Computed values

Compound	Case	Method	Remark	Diagonal component of the surface stress tensor along the 5.21 Å cell edge (tension positive) [N/m]	Surface stress perpendicular to the 5.21 Å cell edge (tensile positive) [N/m]	Surface shear stress magnitude along the 5.21 Å cell vector [N/m]
a free-standing (100) film of 4 cation layers cut from monoclinic (P21/c) Hf0.5Zr0.5O2	Hf and Zr in alternate planes, bare	r2SCAN+rVV10	not checked against measurements	0.67	-0.59	0.00